Relaxed structures from a DFT study of Mg on B's site in BN (P63/mmc)

They can include metastable forms and reference structures, such as a clean host or a free molecule. Learned potentials proposed many of the starting structures, and made any amorphous part.

A periodic cell (B83MgN84, charge -1), relaxed in HSE06:
168
Lattice="-8.764 6.5056 -6.661 -8.764 6.5056 6.661 8.764 6.5056 -6.661" pbc="T T T"
N 0.196 11.478 -11.334
Mg -1.338 12.254 -10.579
B -6.262 9.393 -8.318
B -3.76 9.392 -8.296
B -1.249 9.392 -8.271
B 1.258 9.393 -8.291
B 3.759 9.394 -8.324
N -5.007 10.119 -8.308
N -2.504 10.118 -8.257
N 2.505 10.119 -8.303
B -5.014 11.562 -8.3
B 0.021 11.554 -8.254
N -6.259 12.287 -8.326
N -3.757 12.288 -8.259
N -1.253 12.287 -8.33
B -6.261 13.733 -8.325
B -3.759 13.738 -8.272
B -1.25 13.757 -8.253
N -5.007 14.457 -8.308
B -5.009 15.904 -8.32
N -6.259 16.625 -8.327
N 0.002 10.117 -8.244
B -2.522 11.554 -8.238
N -2.505 14.46 -8.244
N 6.132 5.007 -5.08
N -6.186 5.072 -5.067
N 3.705 5.073 -5.078
B 4.982 5.779 -5.066
N -8.731 9.476 -5.071
B -10.002 10.171 -5.08
B -7.487 10.166 -5.051
N -10.003 11.615 -5.067
N -7.485 11.608 -5.052
B -8.746 12.327 -5.056
B -7.476 14.464 -5.077
N -7.451 15.883 -5.102
N -4.967 15.911 -5.051
B -6.22 16.637 -5.075
N -3.718 5.074 -5.03
N -1.24 5.074 -4.994
N 1.239 5.075 -5.007
B -4.967 5.8 -5.042
B -2.483 5.8 -5.006
B 0.003 5.8 -4.995
B 2.486 5.801 -5.033
N -4.985 7.249 -5.005
N -2.487 7.245 -4.998
N 0.007 7.246 -4.993
N 2.504 7.251 -5.016
N 5.013 7.26 -4.99
B -6.256 7.966 -4.974
B -3.743 7.967 -4.996
B -1.24 7.967 -4.986
B 1.261 7.969 -4.997
B 3.773 7.971 -5.013
N -6.239 9.423 -5.01
N -3.737 9.413 -4.986
N -1.24 9.412 -4.976
N 1.257 9.415 -4.984
N 3.759 9.427 -5.021
B -4.992 10.134 -4.999
B -2.49 10.133 -4.976
B 0.01 10.134 -4.973
B 2.511 10.137 -4.997
N -4.983 11.58 -5.006
N -2.487 11.578 -4.98
N 0.008 11.579 -4.97
B -6.232 12.309 -5.032
B -3.737 12.301 -4.99
B -1.239 12.301 -4.964
N -6.222 13.743 -5.049
N -3.731 13.744 -4.998
N -1.239 13.744 -4.973
N -8.743 13.762 -5.049
B -10.001 14.498 -5.034
B -4.979 14.471 -5.032
B -2.486 14.47 -4.985
N -10 15.926 -4.998
B -7.456 5.77 -4.88
N -7.493 7.254 -4.886
B -8.763 8.029 -4.88
B 6.282 8.035 -4.935
B -8.693 16.632 -4.941
N -10.011 7.466 -4.671
B -2.502 2.887 -1.66
B 0 2.887 -1.656
N -3.755 3.612 -1.674
N -1.251 3.612 -1.673
N 1.253 3.612 -1.669
B -3.754 5.057 -1.671
B -1.251 5.056 -1.679
B 1.251 5.057 -1.674
N -5.006 5.781 -1.653
N -2.503 5.78 -1.682
N 0.001 5.78 -1.684
B -5.005 7.227 -1.651
B -2.502 7.227 -1.673
B 0 7.227 -1.675
N -3.754 7.949 -1.668
N -1.251 7.949 -1.673
N 1.253 7.949 -1.674
B -6.256 9.397 -1.65
B -3.752 9.396 -1.658
B -1.251 9.397 -1.651
B 1.251 9.397 -1.657
N -12.519 10.121 -1.659
N -7.51 10.12 -1.652
N -5.006 10.119 -1.666
N -2.502 10.118 -1.655
N 0.001 10.118 -1.651
B -15.025 11.565 -1.655
B -12.52 11.567 -1.672
B -10.014 11.567 -1.67
B -7.509 11.566 -1.672
B -5.004 11.565 -1.664
N -13.771 12.288 -1.67
N -11.267 12.289 -1.675
N -8.763 12.289 -1.674
N -6.259 12.288 -1.678
N -3.755 12.287 -1.658
B -13.773 13.732 -1.661
B -11.268 13.733 -1.663
B -8.761 13.733 -1.664
B -6.256 13.732 -1.671
B -3.752 13.731 -1.653
N -15.023 14.456 -1.656
N -12.519 14.456 -1.657
N -7.51 14.456 -1.659
N -5.007 14.456 -1.67
N -2.502 14.455 -1.652
B -6.254 5.057 -1.624
N -7.508 5.783 -1.573
B -7.507 7.23 -1.596
N -8.761 7.954 -1.573
N -6.258 7.951 -1.628
B -11.268 9.403 -1.632
B -8.761 9.402 -1.626
N -10.015 10.121 -1.644
B -2.5 11.565 -1.629
B -0.001 11.565 -1.631
N -1.25 12.287 -1.643
B -1.251 13.729 -1.632
N -10.015 14.457 -1.646
N -2.512 2.976 1.562
B -3.757 3.664 1.596
N -3.757 5.105 1.615
B -5.011 5.806 1.648
B -2.495 5.822 1.607
N -5.019 7.24 1.649
N -2.498 7.258 1.619
B -3.765 7.959 1.616
N -6.273 9.407 1.642
N -3.787 9.379 1.578
B -12.492 10.135 1.636
B -5.02 10.133 1.596
B -2.537 10.132 1.591
N -6.26 5.076 1.67
B -7.506 5.797 1.686
N -7.511 7.24 1.685
B -8.756 7.965 1.688
B -6.263 7.967 1.661
N -11.246 9.407 1.665
N -8.76 9.408 1.679
B -10.003 10.134 1.673
B -7.513 10.136 1.66
N -7.511 5.781 5.017
B -7.513 7.225 5.021
N -8.763 7.949 5.017

A periodic cell (B83MgN84, net moment 1 μB), relaxed in HSE06:
168
Lattice="-8.764 6.5056 -6.661 -8.764 6.5056 6.661 8.764 6.5056 -6.661" pbc="T T T"
N -1.262 13.921 -11.611
N 0.166 11.52 -11.417
Mg -1.289 12.288 -10.466
B -6.263 9.393 -8.324
B -3.763 9.391 -8.285
B -1.25 9.39 -8.25
B 1.259 9.392 -8.281
B 3.759 9.393 -8.328
N -5.009 10.118 -8.302
N 2.506 10.118 -8.298
B -5.017 11.56 -8.288
N -6.261 12.286 -8.319
N -1.253 12.289 -8.298
B -6.263 13.732 -8.32
B -3.763 13.737 -8.262
N -5.007 14.455 -8.307
N -2.504 14.459 -8.253
B -5.01 15.904 -8.322
N -6.259 16.623 -8.333
N -2.505 10.118 -8.235
N 0.002 10.117 -8.226
B -2.528 11.551 -8.208
B 0.026 11.551 -8.213
N -3.759 12.288 -8.242
B -1.251 13.761 -8.213
N -6.188 5.061 -5.089
N 3.703 5.072 -5.088
B -4.967 5.792 -5.057
B 4.96 5.782 -5.075
N 4.98 7.256 -5.096
B -8.715 7.985 -5.061
B 3.74 7.978 -5.055
B 6.212 8.004 -5.09
N -8.746 9.435 -5.054
N -7.465 15.888 -5.072
B -6.224 16.627 -5.067
N 6.135 5.05 -4.972
N -3.723 5.068 -5.03
N -1.244 5.071 -4.994
N 1.236 5.073 -5.015
B -7.451 5.756 -4.971
B -2.487 5.796 -5.004
B -0.003 5.799 -4.997
B 2.477 5.801 -5.048
N -7.484 7.238 -5.031
N -4.985 7.242 -5.028
N -2.492 7.242 -4.995
N 0 7.244 -4.991
N 2.49 7.25 -5.032
B -6.241 7.963 -5.032
B -3.742 7.964 -5.001
B -1.247 7.966 -4.982
B 1.247 7.971 -4.999
N -6.245 9.413 -5.02
N -3.743 9.41 -4.988
N -1.246 9.411 -4.974
N 1.25 9.416 -4.986
N 3.748 9.425 -5.025
B -7.491 10.148 -5.027
B -4.994 10.132 -4.998
B -2.495 10.131 -4.974
B 0.002 10.135 -4.972
B 2.499 10.142 -4.995
B -10.011 10.151 -5.05
N -10.009 11.591 -5.026
N -7.498 11.588 -5.016
N -4.992 11.575 -4.994
N -2.493 11.576 -4.979
N 0.004 11.58 -4.973
B -8.754 12.314 -5.02
B -6.242 12.3 -5.009
B -3.744 12.298 -4.983
B -1.245 12.3 -4.966
N -6.235 13.737 -5.026
N -3.738 13.74 -4.993
N -1.243 13.743 -4.98
N -8.752 13.754 -5.018
B -10.005 14.495 -5.007
B -7.486 14.461 -5.045
B -4.987 14.463 -5.018
B -2.492 14.467 -4.985
N -10.002 15.935 -4.974
N -4.974 15.903 -5.039
B -8.704 16.644 -4.95
B -2.503 2.887 -1.675
B -0.001 2.887 -1.672
N -3.755 3.612 -1.675
N -1.252 3.611 -1.678
N 1.252 3.612 -1.672
B -3.753 5.057 -1.671
B -1.252 5.057 -1.679
B 1.249 5.056 -1.672
N -5.006 5.781 -1.651
N -2.503 5.78 -1.677
N 0 5.78 -1.678
B -5.004 7.226 -1.652
B -2.502 7.226 -1.671
B -0.001 7.226 -1.671
N -3.756 7.949 -1.668
N -1.251 7.949 -1.669
N 1.253 7.949 -1.67
B -6.257 9.397 -1.657
B -3.754 9.395 -1.664
B -1.251 9.395 -1.657
B 1.251 9.396 -1.662
N -12.519 10.121 -1.662
N -7.512 10.12 -1.659
N -5.008 10.118 -1.673
N -2.504 10.117 -1.661
N 0.001 10.117 -1.659
B -15.025 11.564 -1.667
B -12.521 11.568 -1.672
B -10.015 11.57 -1.665
B -7.51 11.568 -1.672
B -5.006 11.564 -1.674
B -2.502 11.563 -1.654
B -0.001 11.563 -1.652
N -13.772 12.288 -1.676
N -11.267 12.29 -1.67
N -8.763 12.29 -1.67
N -6.26 12.288 -1.681
N -3.756 12.286 -1.671
N -1.251 12.286 -1.666
B -13.774 13.732 -1.668
B -11.269 13.734 -1.655
B -8.762 13.734 -1.655
B -6.257 13.732 -1.673
B -3.755 13.73 -1.671
B -1.252 13.727 -1.662
N -15.024 14.455 -1.668
N -12.52 14.456 -1.653
N -7.511 14.456 -1.653
N -5.007 14.455 -1.677
N -2.503 14.454 -1.668
B -6.251 5.055 -1.617
N -7.508 5.782 -1.562
B -7.504 7.23 -1.59
N -6.26 7.95 -1.637
N -8.763 7.953 -1.584
B -11.269 9.407 -1.633
B -8.762 9.406 -1.63
N -10.016 10.121 -1.648
N -10.015 14.458 -1.634
N -2.518 2.942 1.597
B -3.77 3.655 1.628
N -3.758 5.093 1.648
B -2.499 5.813 1.641
N -2.497 7.254 1.644
B -3.758 7.967 1.629
N -6.27 9.407 1.64
N -3.773 9.399 1.594
B -12.497 10.128 1.64
B -5.02 10.132 1.6
B -2.52 10.149 1.634
N -6.261 5.079 1.676
B -7.51 5.799 1.687
B -5.011 5.807 1.662
N -7.511 7.241 1.68
N -5.013 7.244 1.653
B -8.759 7.964 1.683
B -6.262 7.967 1.66
N -11.251 9.404 1.665
N -8.761 9.407 1.673
B -10.007 10.132 1.671
B -7.515 10.134 1.654
N -7.512 5.78 4.998
B -7.513 7.224 4.999
N -8.764 7.948 4.999

A periodic cell (B83MgN84, charge +1, net moment 2 μB), relaxed in HSE06:
168
Lattice="-8.764 6.5056 -6.661 -8.764 6.5056 6.661 8.764 6.5056 -6.661" pbc="T T T"
N 0.004 11.568 -11.768
B -1.25 12.297 -11.753
N -1.25 13.733 -11.695
N -2.619 10.167 -8.415
N 0.105 10.167 -8.417
B -6.285 9.377 -8.296
B -3.8 9.374 -8.252
B 1.286 9.374 -8.253
B 3.771 9.377 -8.298
N -5.039 10.107 -8.265
N 2.525 10.107 -8.267
B -5.027 11.556 -8.285
B -2.522 11.585 -8.252
B 0.008 11.585 -8.253
N -6.273 12.275 -8.319
N -3.777 12.292 -8.267
B -6.271 13.72 -8.334
B -3.769 13.735 -8.292
B -1.257 13.732 -8.263
N -5.022 14.446 -8.322
N -2.512 14.447 -8.29
B -5.021 15.888 -8.328
N -6.271 16.61 -8.343
N -1.257 12.285 -8.227
B -10.014 14.424 -5.166
B -8.733 16.642 -5.163
N 6.26 5.062 -5.107
B -7.5 5.79 -5.051
B 5 5.79 -5.052
B -8.76 12.277 -5.055
N -8.761 13.731 -5.11
B -7.502 14.453 -5.094
N -10.014 15.902 -5.087
N -7.507 15.904 -5.108
B -6.247 16.631 -5.052
N -6.256 5.062 -5.031
N -3.753 5.063 -4.994
N -1.25 5.063 -4.989
N 1.253 5.062 -4.994
N 3.757 5.062 -5.032
B -5.001 5.787 -5.003
B -2.501 5.786 -4.992
B 0.001 5.786 -4.992
B 2.501 5.787 -5.003
N -7.509 7.229 -5.014
N -5.005 7.23 -4.994
N -2.501 7.232 -4.999
N 0.002 7.232 -4.999
N 2.505 7.23 -4.994
N 5.009 7.229 -5.014
B -8.76 7.952 -5.015
B -6.255 7.954 -4.997
B -3.752 7.955 -4.995
B -1.25 7.957 -4.996
B 1.253 7.955 -4.995
B 3.755 7.954 -4.997
B 6.26 7.952 -5.015
N -8.762 9.395 -5
N -6.257 9.398 -4.991
N -3.754 9.4 -4.998
N -1.25 9.4 -4.99
N 1.254 9.4 -4.998
N 3.758 9.398 -4.991
B -10.014 10.115 -5.009
B -7.509 10.117 -5
B -5.005 10.122 -4.993
B -2.5 10.123 -4.996
B 0.001 10.123 -4.995
B 2.505 10.122 -4.993
N -10.014 11.563 -5.034
N -7.51 11.564 -5.016
N -5.007 11.568 -4.996
N -2.502 11.569 -4.998
N 0.002 11.569 -4.998
B -6.257 12.287 -5.015
B -3.754 12.291 -4.995
B -1.25 12.292 -4.994
N -6.259 13.736 -5.035
N -3.755 13.737 -4.995
N -1.25 13.737 -4.989
B -5.003 14.459 -5.014
B -2.501 14.46 -4.989
N -5.005 15.905 -5.015
Mg -10.022 15.891 -2.976
N -10.021 14.314 -1.761
B -2.503 2.874 -1.677
B -0.011 2.874 -1.676
N -3.751 3.599 -1.664
N -1.257 3.599 -1.681
N 1.237 3.599 -1.663
B -3.754 5.044 -1.672
B -1.257 5.043 -1.689
B 1.24 5.044 -1.671
N -5.005 5.77 -1.659
N -2.507 5.767 -1.688
N -0.007 5.767 -1.688
B -5.007 7.215 -1.674
B -2.508 7.211 -1.697
B -0.006 7.211 -1.697
N -6.256 7.941 -1.662
N -3.757 7.936 -1.692
N -1.257 7.935 -1.695
N 1.243 7.936 -1.691
B -6.257 9.382 -1.668
B -3.758 9.38 -1.696
B -1.257 9.38 -1.707
B 1.244 9.38 -1.695
N -12.532 10.099 -1.651
N -7.51 10.099 -1.652
N -5.007 10.104 -1.682
N -2.507 10.103 -1.694
N -0.007 10.103 -1.694
B -15.037 11.548 -1.671
B -5.005 11.548 -1.672
B -2.506 11.549 -1.696
B -0.007 11.549 -1.696
N -3.756 12.271 -1.681
N -1.257 12.272 -1.694
B -3.753 13.716 -1.67
B -1.257 13.717 -1.689
N -2.506 14.44 -1.68
B -6.251 5.05 -1.626
N -7.501 5.787 -1.607
B -7.509 7.23 -1.632
N -8.766 7.941 -1.63
B -11.276 9.383 -1.639
B -8.766 9.383 -1.639
N -10.021 10.102 -1.634
B -12.54 11.538 -1.631
B -10.021 11.54 -1.616
B -7.502 11.538 -1.632
N -13.786 12.269 -1.64
N -11.284 12.252 -1.604
N -8.758 12.252 -1.604
N -6.256 12.269 -1.64
B -13.792 13.711 -1.61
B -11.3 13.691 -1.592
B -8.742 13.691 -1.593
B -6.25 13.711 -1.611
N -15.038 14.438 -1.64
N -12.538 14.435 -1.568
N -7.504 14.435 -1.569
N -5.004 14.438 -1.641
B -2.53 10.137 1.496
N -3.754 5.059 1.644
B -5.007 5.782 1.646
B -2.504 5.771 1.606
N -5.005 7.23 1.626
N -2.503 7.226 1.551
B -3.762 7.947 1.566
B -6.261 7.954 1.646
N -6.259 9.399 1.645
N -3.756 9.398 1.552
B -5.017 10.125 1.608
N -2.502 2.89 1.661
B -3.755 3.612 1.661
N -6.257 5.062 1.664
B -7.51 5.786 1.666
N -7.509 7.231 1.666
B -8.763 7.955 1.672
N -11.266 9.4 1.674
N -8.762 9.4 1.674
B -12.515 10.124 1.665
B -10.014 10.123 1.675
B -7.513 10.124 1.665
N -7.522 5.766 4.981
B -7.525 7.21 4.991
N -8.772 7.935 4.982

A periodic cell (B83MgN84, net moment 1 μB), relaxed in HSE06:
168
Lattice="-8.764 6.5056 -6.661 -8.764 6.5056 6.661 8.764 6.5056 -6.661" pbc="T T T"
N 0.002 11.57 -11.754
B -1.253 12.298 -11.738
N -1.252 13.736 -11.694
Mg -1.215 9.4 -9.523
N -2.668 10.167 -8.568
B -3.816 9.425 -8.355
N 0.127 10.133 -8.359
B -2.562 11.549 -8.377
N -1.265 12.258 -8.355
B -6.299 9.39 -8.27
B 1.302 9.4 -8.255
B 3.785 9.381 -8.28
B 0.018 11.539 -8.302
B -5.043 11.566 -8.261
N -6.292 12.29 -8.289
N -3.801 12.305 -8.256
B -6.279 13.73 -8.311
B -3.78 13.732 -8.283
B -1.261 13.698 -8.321
N -2.514 14.439 -8.31
N -5.032 14.456 -8.302
B -5.025 15.893 -8.319
N -6.274 16.618 -8.334
N -5.079 10.121 -8.239
N 2.559 10.11 -8.24
N 6.258 5.065 -5.102
N -8.763 13.735 -5.076
B -10.016 14.433 -5.116
B -7.504 14.457 -5.067
N -7.509 15.906 -5.087
B -8.739 16.643 -5.12
N -6.258 5.065 -5.026
N -3.755 5.066 -4.994
N -1.252 5.066 -4.989
N 1.252 5.065 -4.991
N 3.755 5.064 -5.03
B -7.504 5.792 -5.043
B -5.004 5.79 -5.003
B -2.503 5.79 -4.995
B -0.001 5.79 -4.992
B 2.501 5.789 -5
B 5.001 5.791 -5.047
N -7.511 7.232 -5.014
N -5.007 7.233 -4.998
N -2.504 7.235 -5.005
N 0 7.234 -4.999
N 2.504 7.233 -4.99
N 5.007 7.232 -5.014
B -8.763 7.954 -5.012
B -6.257 7.956 -4.999
B -3.755 7.959 -5.004
B -1.252 7.961 -5.005
B 1.251 7.958 -4.996
B 3.754 7.956 -4.994
B 6.259 7.954 -5.012
N -8.764 9.399 -4.996
N -6.26 9.4 -4.99
N -3.756 9.402 -5.004
N -1.252 9.403 -5.001
N 1.252 9.402 -4.996
N 3.756 9.401 -4.986
B -10.016 10.119 -5.002
B -7.51 10.12 -4.995
B -5.006 10.124 -5
B -2.502 10.125 -5.015
B -0.002 10.125 -5.013
B 2.502 10.124 -4.993
N -10.016 11.567 -5.019
N -7.512 11.568 -5.005
N -5.008 11.57 -4.995
N -2.504 11.571 -5.008
N 0 11.571 -5.006
B -8.762 12.282 -5.034
B -6.258 12.29 -5.006
B -3.754 12.293 -5.004
B -1.252 12.293 -5.009
N -6.26 13.738 -5.021
N -3.756 13.74 -4.996
N -1.252 13.74 -4.998
B -5.004 14.462 -5.008
B -2.503 14.462 -4.995
N -10.015 15.905 -5.03
N -5.007 15.908 -5.009
B -6.25 16.634 -5.04
B -2.499 2.878 -1.67
B -0.016 2.881 -1.663
N -3.738 3.603 -1.652
N -1.259 3.606 -1.673
B -3.751 5.049 -1.66
B -1.26 5.05 -1.677
N -2.505 5.775 -1.679
N -0.016 5.778 -1.671
B -5.005 7.216 -1.666
B -2.508 7.218 -1.689
B -0.011 7.221 -1.682
N -6.254 7.938 -1.658
N -3.755 7.941 -1.686
N -1.26 7.944 -1.687
N 1.235 7.948 -1.675
B -6.255 9.376 -1.668
B -3.756 9.383 -1.692
B -1.258 9.388 -1.701
B 1.241 9.39 -1.684
N -12.532 10.099 -1.651
N -7.509 10.089 -1.654
N -5.005 10.103 -1.682
N -2.506 10.108 -1.694
N -0.009 10.112 -1.688
B -5.001 11.546 -1.672
B -15.037 11.556 -1.669
B -2.505 11.553 -1.695
B -0.007 11.556 -1.693
N -3.753 12.272 -1.681
N -1.256 12.276 -1.693
B -3.749 13.717 -1.668
B -1.256 13.721 -1.685
N -10.005 14.271 -1.718
N -2.502 14.443 -1.676
N 1.22 3.609 -1.637
B -6.246 5.05 -1.606
B 1.231 5.054 -1.646
N -7.493 5.784 -1.6
N -4.996 5.775 -1.646
B -7.508 7.216 -1.635
N -8.769 7.928 -1.65
B -11.277 9.373 -1.647
B -8.768 9.369 -1.647
N -10.021 10.097 -1.641
B -12.54 11.54 -1.64
B -10.02 11.537 -1.617
B -7.496 11.528 -1.634
N -8.749 12.241 -1.603
N -13.786 12.274 -1.647
N -11.285 12.253 -1.613
N -6.251 12.263 -1.642
B -13.79 13.724 -1.634
B -11.316 13.703 -1.606
B -8.714 13.685 -1.577
B -6.242 13.71 -1.612
N -15.045 14.445 -1.639
N -12.547 14.45 -1.635
N -7.483 14.432 -1.572
N -4.993 14.438 -1.635
B -2.53 10.138 1.546
B -2.506 5.777 1.623
N -5.008 7.233 1.631
N -2.504 7.23 1.578
B -6.263 7.956 1.647
B -3.764 7.953 1.584
N -6.261 9.402 1.645
N -3.759 9.4 1.557
B -5.016 10.127 1.612
N -2.504 2.893 1.664
B -3.757 3.615 1.666
N -6.259 5.065 1.667
N -3.756 5.062 1.652
B -7.514 5.787 1.658
B -5.01 5.785 1.651
N -7.512 7.234 1.662
B -8.765 7.957 1.665
N -11.267 9.403 1.672
N -8.764 9.403 1.671
B -12.517 10.126 1.666
B -10.016 10.126 1.673
B -7.514 10.126 1.665
N -7.523 5.772 4.982
B -7.524 7.218 4.995
N -8.774 7.94 4.989

A periodic cell (B83MgN84, net moment 1 μB), relaxed in HSE06:
168
Lattice="-8.764 6.5056 -6.661 -8.764 6.5056 6.661 8.764 6.5056 -6.661" pbc="T T T"
N -1.289 13.878 -11.639
N 0.152 11.475 -11.378
Mg -1.261 12.35 -10.461
B -6.263 9.393 -8.322
B -3.762 9.391 -8.286
B -1.248 9.391 -8.251
B 1.261 9.392 -8.28
B 3.761 9.395 -8.331
N -5.007 10.119 -8.305
N 2.507 10.119 -8.299
B -5.016 11.561 -8.293
N -6.259 12.287 -8.324
N -3.756 12.288 -8.253
N -1.251 12.29 -8.294
B -6.261 13.733 -8.324
B -3.761 13.738 -8.263
N -5.006 14.456 -8.311
B -5.008 15.905 -8.323
N -6.258 16.624 -8.334
N -2.504 10.119 -8.243
N 0.003 10.117 -8.222
B -2.525 11.552 -8.212
B 0.027 11.551 -8.211
B -1.25 13.763 -8.203
N -2.504 14.46 -8.243
N -6.201 5.054 -5.074
N 3.727 5.085 -5.065
B 4.962 5.835 -5.098
N 4.987 7.276 -5.103
B 3.743 7.989 -5.058
B 6.251 8.026 -5.081
N -8.753 9.435 -5.073
B -10.011 10.153 -5.069
B -7.477 14.447 -5.066
N -7.454 15.871 -5.089
B -6.22 16.621 -5.069
N 6.12 5.022 -4.975
N -3.726 5.065 -5.027
N -1.24 5.072 -4.994
N 1.247 5.079 -5.004
B -4.978 5.787 -5.045
B -2.489 5.794 -5.003
B 0.001 5.802 -4.994
B 2.486 5.812 -5.031
N -7.511 7.226 -4.97
N -4.997 7.235 -5.01
N -2.496 7.239 -4.994
N 0.001 7.246 -4.99
N 2.494 7.256 -5.027
B -6.265 7.949 -5.002
B -8.773 7.976 -5.032
B -3.752 7.958 -4.994
B -1.25 7.965 -4.983
B 1.247 7.975 -4.998
N -6.253 9.402 -5.013
N -3.747 9.403 -4.985
N -1.247 9.411 -4.975
N 1.25 9.42 -4.987
N 3.747 9.434 -5.032
B -7.501 10.137 -5.038
B -5.001 10.12 -4.997
B -2.499 10.128 -4.974
B 0.002 10.137 -4.972
B 2.5 10.148 -4.998
N -10.008 11.596 -5.042
N -7.496 11.581 -5.029
N -4.991 11.566 -4.999
N -2.492 11.573 -4.98
N 0.006 11.582 -4.972
B -8.75 12.306 -5.037
B -6.24 12.29 -5.019
B -3.743 12.292 -4.987
B -1.243 12.301 -4.966
N -8.744 13.744 -5.041
N -6.228 13.727 -5.039
N -3.733 13.735 -4.997
N -1.238 13.745 -4.98
B -9.996 14.474 -5.038
B -4.982 14.458 -5.025
B -2.488 14.466 -4.986
N -9.987 15.914 -5.025
N -4.969 15.899 -5.043
B -8.685 16.619 -4.955
B -7.473 5.748 -4.936
B -2.502 2.888 -1.678
B 0 2.887 -1.671
N -3.754 3.613 -1.68
N -1.25 3.612 -1.683
N 1.253 3.612 -1.674
B -3.752 5.057 -1.674
B -1.25 5.056 -1.683
B 1.251 5.056 -1.675
N -2.502 5.781 -1.682
N 0.002 5.78 -1.684
B -5.004 7.227 -1.651
B -2.501 7.226 -1.675
B 0.001 7.226 -1.678
N -3.754 7.949 -1.668
N -1.25 7.949 -1.675
N 1.254 7.949 -1.677
B -6.257 9.398 -1.653
B -3.753 9.395 -1.667
B -1.249 9.395 -1.663
B 1.253 9.396 -1.666
N -12.518 10.122 -1.661
N -7.51 10.121 -1.654
N -5.007 10.118 -1.669
N -2.502 10.118 -1.662
N 0.002 10.118 -1.663
B -15.025 11.565 -1.664
B -12.52 11.569 -1.671
B -10.014 11.57 -1.666
B -7.509 11.568 -1.673
B -5.005 11.565 -1.676
B -2.499 11.564 -1.663
B 0 11.564 -1.653
N -13.771 12.289 -1.673
N -11.266 12.29 -1.671
N -8.762 12.29 -1.671
N -6.258 12.288 -1.681
N -3.754 12.287 -1.671
N -1.25 12.286 -1.667
B -13.774 13.732 -1.663
B -11.267 13.734 -1.655
B -8.76 13.734 -1.657
B -6.256 13.733 -1.676
B -3.752 13.732 -1.674
B -1.25 13.729 -1.657
N -15.023 14.455 -1.664
N -12.519 14.457 -1.653
N -7.509 14.457 -1.655
N -5.006 14.456 -1.68
N -2.502 14.455 -1.674
B -6.25 5.056 -1.617
N -7.507 5.783 -1.558
N -5.005 5.781 -1.65
B -7.503 7.23 -1.584
N -8.762 7.954 -1.571
N -6.258 7.951 -1.629
B -11.268 9.408 -1.63
B -8.761 9.406 -1.625
N -10.014 10.122 -1.643
N -10.014 14.458 -1.637
N -2.523 2.963 1.573
B -3.768 3.664 1.61
N -3.759 5.102 1.637
B -2.496 5.811 1.629
N -2.493 7.252 1.632
B -3.749 7.965 1.637
N -3.757 9.406 1.61
B -12.494 10.126 1.639
B -5.007 10.141 1.618
B -2.484 10.107 1.598
N -6.26 5.086 1.676
B -7.508 5.804 1.689
B -5.009 5.813 1.661
N -7.505 7.248 1.686
N -5.007 7.253 1.661
B -8.754 7.968 1.686
B -6.255 7.974 1.669
N -11.246 9.403 1.664
N -8.753 9.412 1.677
N -6.256 9.418 1.652
B -10.002 10.133 1.672
B -7.507 10.14 1.663
N -7.511 5.781 5.001
B -7.513 7.225 5.004
N -8.763 7.949 4.998
